Simulation summary

We ran r2SCAN meta-GGA on trinickel silicide [Pmmn] (remark: metallic, and in good metals electrons carry most of the heat) and found that its Pugh's ductility index (B/G) is 5.44, its longitudinal wave speed c<sub>L</sub> is 6.06 km s⁻¹, its shear wave velocity is 2.33 km s⁻¹, its average sound velocity is 2.64 km s⁻¹, its Debye temperature is 360 K and its minimum lattice thermal conductivity κ<sub>min</sub> is 1.2 W/m-K. When SrY2CrN4 [Cmcm] is calculated with r2SCAN meta-GGA, the formation energy per atom is -1.40 eV atom⁻¹. We ran r2SCAN meta-GGA on GaCo<sub>2</sub>Zr<sub>6</sub> [Immm] and found that its net spin moment is 0.00 μ_B/atom. We ran r2SCAN meta-GGA on WYN<sub>2</sub> [Pnma] and found that its Bader partial charge averaged over Y sites is 1.96 e, its Bader partial charge averaged over W sites is 1.42 e and its Bader partial charge averaged over N sites is -1.69 e. We ran r²SCAN+rVV10 shifted to the HSE06 gap on CrPTeS<sub>3</sub> [C2/m] and found that its calculated absorption onset relative to the band gap is 0.46 eV, its E<sub>onset</sub> (direct absorption, α = 10/μm) is 2.43 eV, its direct contribution to the absorption coefficient at 589 nm is 2.1 per μm and its theoretical maximum power conversion efficiency of a 0.5 μm thick solar cell from direct absorption is 16.0 %. We ran r2SCAN meta-GGA on SnRuSc [P4/nmm] and found that its ħω_p (intraband, unscreened) is 3.56 eV, its minimum Drude plasma frequency over polarization directions is 2.66 eV, its energy of the lowest plasmon mode is 13.94 eV, its α<sub>s</sub> (opaque sample) is 52 %, its visible light transmittance of a 10 nm film is 31 % and its spectral extent of optical hyperbolicity is 0.00 eV. We ran r2SCAN meta-GGA on ZnGa12Al7 [R-3] and found that its average Bader volume of Zn is 15.7 Å³, its average Bader volume of Ga is 20.2 Å³ and its average Bader volume of Al is 13.8 Å³. We ran r²SCAN+rVV10 on Y6SiTe3S2 [C2/m] and found that its volume-normalized absorption cross section of a small nanosphere in water (400–700 nm) is 18 μm²/μm³ and its volume-normalized absorption cross section of a small nanosphere in water (700–1350 nm) is 13 μm²/μm³. When PdY<sub>4</sub>TeSe<sub>2</sub> [P2/m] is calculated with r²SCAN+rVV10, the ε′(633 nm) is 1.7 and the optical dielectric constant (imaginary part, 633 nm) is 7.0. When Al<sub>4</sub>Co<sub>5</sub>Sc [P4/mmm] is calculated with r2SCAN meta-GGA, the largest local spin moment inside an integration sphere is 0.80 μ_B. We ran r2SCAN meta-GGA on IrHf<sub>2</sub>Ge [P2<sub>1</sub>/m] and found that its shortest Ir–Ge bond length is 2.63 Å and its shortest Hf–Ir bond length is 2.70 Å. When C<sub>10</sub>H<sub>13</sub>NOS [P-1] is calculated with r²SCAN+rVV10, the ∂E<sub>g</sub>/∂p is -130 meV/GPa, the calculated ∂E<sub>g</sub>/∂(ln V) is 1.37 eV, the calculated direct-gap volume deformation potential a<sub>V</sub> is 1.42 eV and the bulk modulus (K) is 10.6 GPa. We ran r2SCAN meta-GGA on sodium tetratellurite [P-1] and found that its formation energy per atom is -1.30 eV atom⁻¹. When InAs<sub>3</sub>O<sub>9</sub> [Cc] is calculated with r²SCAN + spin-orbit coupling, the r²SCAN energy gap with spin-orbit interaction is 3.35 eV. We ran r²SCAN+U on NiZnCuF<sub>6</sub> [P4<sub>2</sub>nm] and found that its formation energy per atom is -2.25 eV atom⁻¹. We ran r2SCAN meta-GGA on In<sub>2</sub>PtLa<sub>8</sub> [C2/m] and found that its La 5d orbital occupancy per atom is 2.3, its occupied La 5d band centre relative to E<sub>F</sub> is -1.36 eV, its La 4f orbital occupancy per atom is 0.1, its occupied La 4f band centre relative to E<sub>F</sub> is -1.08 eV, its Pt 5d orbital occupancy per atom is 8.8 and its occupied Pt 5d band centre relative to E<sub>F</sub> is -3.72 eV. We ran r²SCAN+U on CuAg<sub>2</sub>YF<sub>8</sub> [P-1] and found that its Bader partial charge averaged over Ag sites is 1.07 e, its Bader partial charge averaged over Y sites is 2.42 e, its Bader partial charge averaged over Cu sites is 1.41 e and its Bader partial charge averaged over F sites is -0.75 e. When Ti2NiIr2AuAl2 [P-4m2] is calculated with r2SCAN meta-GGA, the resistivity–mean free path product along the worst axis is 65.7 ×10⁻¹⁶ Ω m² and the spin polarisation of the current is -6 %. We ran r²SCAN+U on Tl2InNpI6 [R3] and found that its formation energy per atom is -0.97 eV atom⁻¹. When In<sub>2</sub>RuSc [Cmcm] is calculated with r2SCAN meta-GGA, the V/N is 19.8 Å³/atom. When Gd3MgAlS7 [P6_3] is calculated with r²SCAN shifted to the HSE06 gap, the refractive index in the long-wavelength limit is 2.38, the clamped-ion dielectric permittivity ε(∞) is 5.66, the RI at 589 nm is 2.47, the optical birefringence (λ → ∞) is 0.008, the Δn at 589 nm is 0.008 and the Abbe coefficient is 20. When KPo<sub>2</sub>Rb<sub>3</sub> [No. 115] is calculated with r²SCAN+rVV10 shifted to the HSE06 gap, the calculated absorption onset relative to the band gap is 0.21 eV, the E<sub>onset</sub> (direct absorption, α = 10/μm) is 3.09 eV, the direct contribution to the absorption coefficient at 589 nm is 0.00 per μm and the theoretical maximum power conversion efficiency of a 0.5 μm thick solar cell from direct absorption is 13.3 %. When OsCsTeO<sub>6</sub> [Imma] is calculated with r2SCAN meta-GGA, the electron effective mass m* is 1.20 m₀. When Mn<sub>5</sub>(SO<sub>3</sub>)<sub>2</sub>(SO<sub>4</sub>)(OH)<sub>4</sub>·2H<sub>2</sub>O [P2<sub>1</sub>/m] is calculated with r²SCAN+U, the saturation magnetic polarisation J<sub>s</sub> is 0.17 T.